Computed values

Formula; System; Theory; Remark; Energy relative to the polar Pca21 phase [meV per formula unit]
Hf0.5Zr0.5O2 in the tetragonal P42/nmc structure with Al replacing 3.12% of the cations and F replacing 1.56% of the anions; zero stress, one Zr16Hf15AlO63F special quasirandom structure (SQS); DFT-PBEsol; the same calculation in r2SCAN+rVV10 missed its lab check; 38.0
HfO2 in the tetragonal P42/nmc structure with V replacing 6.25% of the cations and N replacing 3.12% of the anions; zero stress, one Hf30V2O62N2 special quasirandom structure (SQS); HSE06 on r2SCAN+rVV10 geometries; the same calculation in r2SCAN+rVV10 missed its lab check; 35.1
P42/nmc tetragonal HfO2, Dy on 12.5% of cation sites, compensating O vacancies on 3.12% of O sites; zero stress, one Hf28Dy4O62 special quasirandom structure (SQS); r2SCAN+rVV10; "this method missed its lab check; the tetragonal cell is distorted, and is tetragonal only on average"; -11.0
antipolar orthorhombic (Pbca) Hf0.5Zr0.5O2 with Sc on 6.25% of the cation sites and Ta on 6.25% of the cation sites; stress-free, one quasi-random Hf14Zr14Sc2Ta2O64 cell; HSE06 on r2SCAN+rVV10 geometries; not checked against measurements; -9.0
germanium-doped Hf0.5Zr0.5O2, antipolar orthorhombic phase (Pbca), dopant concentration 9.38% of cation sites; zero stress, one Zr15Hf14Ge3O64 special quasirandom structure (SQS); r2SCAN+rVV10; not checked against measurements; 34.9
monoclinic P21/c ZrO2 with 6.25% cation-site Fe doping and 1.56% of O sites vacant for charge compensation; zero stress, one Zr30Fe2O63 special quasirandom structure (SQS); DFT-PBEsol; not checked against measurements; -54.1
ZrO2:Al,Ta (6.25 and 6.25 cat%, respectively) in the monoclinic P21/c phase; zero stress, one Zr28Al2Ta2O64 special quasirandom structure (SQS); DFT (r2SCAN); not checked against measurements; -49.5
antipolar orthorhombic Pbca HfO2 with cation fractions of 12.5% scandium and 12.5% niobium; zero stress, one Hf24Sc4Nb4O64 special quasirandom structure (SQS); HSE06 on r2SCAN+rVV10 geometries; not checked against measurements; -10.3
oxygen-deficient antipolar Pbca HfO2 with cation fractions of 3.12% Y and 3.12% Gd compensated by vacancies at 1.56% of the oxygen positions; zero stress, one Hf30YGdO63 special quasirandom structure (SQS); HSE06 on r2SCAN+rVV10 geometries; not checked against measurements; -8.6
tetragonal polymorph of ZrO2 (P42/nmc) with cerium replacing 3.12% of the host cations; zero stress, one Zr31CeO64 special quasirandom structure (SQS); HSE06 on r2SCAN+rVV10 geometries; the same calculation in r2SCAN+rVV10 missed its lab check; 26.7
antipolar Pbca phase of ZrO2 with Sr substituted on 9.38% of the cation sites and 4.69% of the O sites vacant for charge compensation; zero stress, one Zr29Sr3O61 special quasirandom structure (SQS); DFT-PBEsol; not checked against measurements; -20.4
antipolar orthorhombic (Pbca) HfO2 with Al on 3.12% of the cation sites, Gd on 3.12% of the cation sites and compensating vacancies on 1.56% of the O sites; stress-free, one quasi-random Hf30AlGdO63 cell; HSE06 on r2SCAN+rVV10 geometries; not checked against measurements; -10.9